Computed values

At the PBE level, CuFeSn2O6 (R3) shows an average volume per atom of 12 A^3/atom.

According to rigid-ion Morse (force field), brookite TiO2 (Pbca) (-3% uniaxial strain along [010]) has a strain-induced change in total energy of 7.531 meV per atom and a uniaxial stress σ (positive in tension) of -7.342 GPa.

According to PBEsol, Ni2In-type MnPtGa (ferromagnetic configuration) has a DOS within ~0.4 eV of E$_{F}$ of 0.547 states/eV per atom, an electron spin polarization in an energy window around E$_{F}$ of -28.41 % and a maximum local spin moment of 3.646 Bohr magnetons.

According to HSE06@PBE, CuPt-ordered InGaP$_{2}$ (R3m) has a theoretical bandgap of 1.2 eV. Experiment gives it a band gap of 1.8 eV (CuPt-ordered, 298 K, spontaneously ordered sample, approximate value).

According to r²SCAN, monoclinic Na$_{2}$CrFeF$_{6}$ (C2/m) has a net magnetization of 0.8 Bohr magnetons per atom.

At the r2SCAN+D4 level, monoclinic InAl$_{2}$AsP$_{2}$ (Cm) shows an average volume per atom of 23 A^3/atom.

At the PET-OMAD-S (machine-learned potential) level, orthorhombic TiWO$_{5}$ (Pmc2$_{1}$) (+1% biaxial strain parallel to (001)) shows an average volume per atom of 17 A^3/atom.

According to rev-vdW-DF2, monoclinic Cd$_{2}$Si$_{2}$As$_{3}$Cl$_{3}$ (Cm) has a formation energy from the elements of -0.4 eV atom⁻¹.

According to LDA (VWN), trigonal InGa$_{3}$Se$_{2}$S$_{2}$ (P3m1) (+3% biaxial strain parallel to (0001)) has a theoretical bandgap of 0.2 eV.

According to MACE-MPA-0 (machine-learned potential), orthorhombic HfTi$_{3}$S$_{4}$O$_{4}$ (Cmmm) has an average volume per atom of 15 A^3/atom.

According to PET-MAD-S 1.6+D3(BJ) (machine-learned potential), HfGeZrTiO8 (I-4) (+0.8% biaxial strain in the (001) plane) has a strain-induced change in total energy of 2.065 meV per atom and an average in-plane stress (tensile positive) of 3.921 GPa.

At the MACE-MPA-0 (machine-learned potential) level, orthorhombic SrBaTi$_{2}$O$_{6}$ (Amm2) shows an average volume per atom of 13 A^3/atom.

According to PBEsol, cubic Sn$_{3}$Bi$_{2}$ (Pn$\bar{3}$m) has an average volume per atom of 37 A^3/atom.

According to rev-vdW-DF2, monoclinic WMoO$_{6}$ (P2$_{1}$/m) (+2% biaxial strain parallel to (001)) has an average volume per atom of 13 A^3/atom.

According to PBEsol, orthorhombic MgZnO$_{2}$ (Pmmn) (-2% biaxial strain parallel to (010)) has a lowest ω$_{opt}$(Γ) (< 0 if imaginary) of 146.2 cm⁻¹ and an average ε$_{∞}$ of 4.031.

According to PBE, cubic PdCoNi$_{2}$ (F$\bar{4}$3m) has a formation energy from the elements of 0.2 eV atom⁻¹.